According to PET-OMAD-S (machine-learned potential), InYGa in P-62m, no. 189 has a formation enthalpy of -0.57 eV per atom.

At the PBEsol level, the neutral Cu_i defect in Ca3RuO6 in R-3, no. 148 (simulation box of 40 atoms) shows a net μ_spin per cell of 9 μB and a maximum site-projected spin moment of 1.346 μB.

According to HSE06, the Pb_Sb defect in Hf5GaSb3 in P6_3/mcm, no. 193 (on 1 of 12 sublattice sites) has a substitution energy of 0.91 eV.

At the HSE06 level, the (100) Ti6CoCu surface in I4/mmm, no. 139 (t_film = 8.4 Å) shows an electron work function of 3.84 eV.

According to PBEsol, Sn6Se4S in C2, no. 5 has a DOS within ~0.4 eV of E_F of 0.335 states/eV per atom.

According to r2SCAN, the (0001) Mg3La surface in P6_3/mmc, no. 194 (t_film = 5.2 Å) has a mean nearest-neighbor separation of 3.239 angstrom, a slab thickness between the outermost nuclei of 2.601 angstrom and a shortest interatomic contact of 3.217 angstrom.

According to r2SCAN, the P_C defect in a sheet of Sc4C2F3 (on 1 of 8 sublattice sites) has a DOS within ~0.4 eV of E_F of 0.302 states/eV per atom.

According to r2SCAN+D4+SOC, In2GaAlSe6 in C2/c (remark: doubtful: it includes the strain energy of another functional's geometry) has a formation enthalpy of -0.72 eV per atom.

At the HSE06 level, the (001) Au2Cu surface in I4/mmm, no. 139 (t_film = 5.5 Å) (remark: doubtful: it includes the strain energy of another functional's geometry) shows a surface energy σ of 0.77 J m⁻².

At the HSE06 level, the W_Ge defect in hafnium germanate in I4_1/a, no. 88 (on 1 of 4 sublattice sites) shows a substitution energy of 1.06 eV.

At the PET-OMAD-S (machine-learned potential) level, Lu substituting for Y (18-fold site) in YPd3AuB in P6/mmm (1 in 6) shows a substitution energy of 0.45 eV.

According to BLYP, Sn2SiGe5C2 in Cm (remark: doubtful: it includes the strain energy of another functional's geometry) has a formation energy referenced to the Cm phases of SnSi3C and SnGe3C of 20.64 meV/atom.

At the HSE06+D3(BJ) level, Sn3S4Se2 in P3m1, no. 156 shows a formation enthalpy of -0.55 eV per atom.

According to sX-LDA, the (11-20) RbGeSbBr6 surface in P312, no. 149 (t_film = 7.2 Å) has an electron affinity χ of 3.76 eV.

At the HSE06 level, the (100) Pd4Ge surface in Cmmm, no. 65 (t_film = 6.0 Å) shows an electron work function of 4.83 eV.

At the optB88-vdW level, LaIrSiN in P4/nmm shows a DOS within ~0.4 eV of E_F of 0.317 states/eV per atom.